Calculated properties

Crystal & Case & Theory & Remark & Result \\
\hline
hcp Ru(0001) electrode, then 7 atomic planes of rock-salt TaN in (111) orientation terminated by N, then another hcp Ru(0001) electrode & bottom/middle/top, surface cell ratio 4:3:4, ε_max = 0.3%, in-plane rotation of close-packed rows between adjacent crystals 30° (lower interface), 30° (upper interface) & r2SCAN & an idealized interface; a layer is distorted or partly rebuilt & interfacial interlayer distance at the upper TaN/Ru interface 2.82 Å; minimum N-Ru distance at the interface between the TaN and the upper Ru 3.28 Å \\
bcc Mo(110) / ThSi2-type LaSi2(100) junction & layers listed bottom to top, 26:3 commensurate supercell, up to 1.4% strain, close-packed directions misaligned by 7° between successive crystals & r2SCAN & an idealized interface; a layer is distorted or partly rebuilt; a lower structure may exist & interface interlayer spacing, Mo below, LaSi2 above 2.32 Å; shortest interfacial Mo–Si bond length, lower Mo to upper LaSi2 2.39 Å; shortest interfacial Mo–La bond length, lower Mo to upper LaSi2 3.02 Å \\